α-Cr2O3
functional: RPBE
remark: the highest polar mode's
zone-center TO phonon frequency: 560 cm-1

cubic CoO [Fm-3m]
functional: RPBE
zone-center TO phonon frequency: 293 cm-1
observed: zone-centre TO phonon 349 cm⁻¹ (infrared)

KPb2Cl5 [P21/c]
functional: r2SCAN+rVV10
remark: it relaxed far from the starting structure; the highest polar mode's
zone-center TO phonon frequency: 220 cm-1

BN [F-43m]
functional: DFT-PBEsol
zone-center TO phonon frequency: 1047 cm-1
observed: zone-centre TO phonon 1065 cm⁻¹ (zincblende, polycrystal, polished compact, damped oscillator fit, infrared reflectivity)